First-principles data

Formula & Theory & Remark & Calculated gap with tail states [eV] \\
\hline
amorphous Al2O3 & HSE06 on r2SCAN+rVV10 cells & a learned potential made the glass & 5.53 \\